DFT results

PBE0-D3(BJ)//ωB97X-D3(BJ) predicts that gaseous PtCp(OH) (name: (cyclopentadienyl)(hydroxo)platinum) has an electronic energy of the triplet relative to the singlet of 0.39 eV. B2GP-PLYP-D3(BJ)//ωB97X-D3(BJ) gives gaseous IrF2Cl2⁺ (singlet, cation of: dichlorodifluoroiridium) (remark: a ground state's spin is unsure) an electronic energy of the triplet relative to the singlet of 0.02 eV and an electronic energy of the quintet relative to the singlet of 0.30 eV. ωB97M-V//ωB97X-D3(BJ) predicts that gaseous Fe(CO)2(NO)⁻ (singlet, anion of: dicarbonyl(nitrosyl)iron) (remark: the triplet is spin-contaminated, so the true gap may differ much; a ground state's spin is unsure; spin-contaminated) has an electronic energy of the triplet relative to the singlet of 0.39 eV. PBE0-D3(BJ)//ωB97X-D3(BJ) predicts that gaseous NbO(OMe)2⁻ (singlet, anion of: dimethoxooxoniobium) has an electronic energy of the triplet relative to the singlet of 0.29 eV.